Compound & Space group & Functional & Energy spacing of the two uppermost valence bands [eV] \\
\hline
Sn$_{2}$OBr$_{2}$ & C2/m & r2SCAN+rVV10 & 0.29 \\
SnSr$_{3}$H$_{2}$ & Cmcm & r2SCAN+rVV10 & 0.16 \\
Mg$_{2}$BaS$_{3}$ & Immm & DFT (r2SCAN) & 0.31 \\
Ca$_{5}$Sb$_{3}$F & I4/mcm & r2SCAN+rVV10 & 0.00 \\
Tl$_{2}$Rb$_{3}$I$_{5}$ & C2/m & r2SCAN+rVV10 & 0.20 \\
TbH2I & R-3m & r2SCAN+rVV10 & 0.95 \\
K$_{2}$CsSb & Fm$\bar{3}$m & r2SCAN+rVV10 & 0.00 \\
ordered Cd$_{0.5}$Zn$_{0.5}$Se & P3m1 & r2SCAN+rVV10 & 0.00 \\
TlV2SbO8 & Pnma & DFT (r2SCAN) & 0.00 \\
UHg$_{2}$Ag$_{2}$S$_{6}$ & C2/m & r2SCAN+rVV10 & 0.67 \\
KNaLi$_{2}$S$_{2}$O$_{8}$ & P2$_{1}$2$_{1}$2$_{1}$ & DFT (r2SCAN) & 0.00 \\
GaTlCl$_{4}$ & Pnma & r2SCAN+rVV10 & 0.00 \\
Ir$_{2}$ZrHfAs$_{2}$ & Pm & DFT (r2SCAN) & 0.00 \\
Cd$_{2}$GeSe$_{4}$ & I$\bar{4}$2m & r2SCAN+rVV10 & 0.00 \\
ReNaK$_{2}$Cs$_{2}$O$_{6}$ & C2/m & DFT (r2SCAN) & 0.00 \\
TaBi$_{3}$O$_{7}$ & P$\bar{1}$ & DFT (r2SCAN) & 0.30 \\